First-principles data

Crystal; Symmetry; Case; Method; Remark; Result
Rb3Pd9Ge4Si2; Cmcm; -; r²SCAN; -; calculated E_gap 0.00 eV
monoclinic ThAs2; P21/m; -; r²SCAN; -; "ρ_calc 8.61 g/cm3; energy above the lowest-energy combination of other phases 12 meV per atom; crystal binding energy relative to isolated atoms 5.10 eV/atom; density of states at the Fermi level 0.22 per eV per atom"
Sc2Zr3C4Cl2; P-3m1; -; r²SCAN; -; formation energy from the elements -1.36 eV/atom
monoclinic Bi3LiO3SICl; P21/m; -; HSE06; -; calculated direct band gap 2.15 eV
TmHO; Pnma; -; rev-vdW-DF2; 4f levels left out; calculated direct band gap 3.53 eV
Sr3SnSeS3; Pmn21; -; HSE06; -; calculated E_gap 0.82 eV
hexagonal InTlNb12Si4C6; P-6; -; r²SCAN; -; volume per atom 14.6 Å^3/atom
trigonal Ti2ScAgTe6; P-31m; -; r²SCAN; -; "ρ_calc 6.04 g/cm3; energy above the lowest-energy combination of other phases 26 meV per atom; crystal binding energy relative to isolated atoms 3.83 eV/atom; density of states at the Fermi level 0.25 per eV per atom"
hexagonal Mo3HfScC5; P63mc; -; r²SCAN; -; volume per atom 10.9 Å^3/atom
orthorhombic In4Se3; Pnnm; (010) surface plane; r²SCAN+rVV10; -; ionization potential (IP) 5.13 eV
monoclinic Y5Te4Se4; C2/m; -; r²SCAN+rVV10; -; "ρ_calc 5.09 g/cm3; crystal binding energy relative to isolated atoms 5.05 eV/atom; density of states at the Fermi level 0.337 per eV per atom"
trigonal Cu4NiGe; P-3m1; -; r²SCAN; -; "ρ_calc 9.08 g/cm3; energy above the lowest-energy combination of other phases 54 meV per atom; crystal binding energy relative to isolated atoms 4.05 eV/atom; density of states at the Fermi level 0.37 per eV per atom"
monoclinic SnCo2As; P21/c; -; r²SCAN+rVV10; -; compression modulus 140 GPa
cubic AgY3F10; Fm-3m; -; r²SCAN; -; "ρ_calc 4.96 g/cm3; energy above the lowest-energy combination of other phases 36 meV per atom; crystal binding energy relative to isolated atoms 5.69 eV/atom"
Ti3Co2Au2; I4/mmm; (001) surface; r²SCAN; -; surface energy γ 1.39 J/m²
tetragonal V2PaSi2C; I4/mmm; (110) surface plane; r²SCAN; -; work function 3.65 eV
cubic RhNi3; Pm-3m; -; r²SCAN; -; "ρ_calc 10.03 g/cm3; energy above the lowest-energy combination of other phases 17 meV per atom; crystal binding energy relative to isolated atoms 4.83 eV/atom; density of states at the Fermi level 1.12 per eV per atom"
PtAs2; Pa-3; -; r²SCAN+rVV10; -; net magnetization 0.00 μ_B/atom
orthorhombic BeZnO2; Pna21; -; r²SCAN; -; volume per atom 9.0 Å^3/atom
tetragonal Pt2Ta3; I4/mmm; (001) surface plane; r²SCAN; -; work function 4.81 eV
tetragonal TbSbTe; P4/nmm; -; r²SCAN+rVV10; -; formation energy from the elements -1.33 eV/atom
cubic Li3TeF; Pm-3m; -; r²SCAN; -; "ρ_calc 3.76 g/cm3; energy above the lowest-energy combination of other phases 76 meV per atom; crystal binding energy relative to isolated atoms 3.49 eV/atom"
trigonal Al2Fe3N3; P-3m1; -; r²SCAN; -; volume per atom 10.6 Å^3/atom
Ag2UW2O10; Pnma; -; r²SCAN; -; "shear modulus of elasticity 33 GPa; modulus of elasticity 89 GPa"
Cs4MgS3; P-1; -; r²SCAN+rVV10; -; formation energy from the elements -1.43 eV/atom
monoclinic AlCuGe2P4; Pc; (010) surface plane, slab: large; the study of adsorption in HSE06 (starting from r²SCAN's structures); -; E_ads(H) from HSE06 -0.51 eV
monoclinic Cu7Na6O14; C2/m; (100) surface plane; r²SCAN; -; surface energy γ 0.50 J/m²
Ba3Ru8O24; P2/m; -; HSE06; -; calculated E_gap 1.33 eV
Hf2ZrO6; P21/c; -; r²SCAN; without LO-TO splitting; ω_max(Γ) 801 cm⁻¹
orthorhombic BiLi7S2; Pnma; -; HSE06 with spin-orbit coupling; -; calculated E_gap 2.17 eV
Ba4CaLaFe6O16; Pmmm; -; r²SCAN+U; -; net magnetization 0.00 μ_B/atom
tetragonal Ga4In4Zn5S17; I-4; -; r²SCAN+rVV10; -; formation energy from the elements -0.83 eV/atom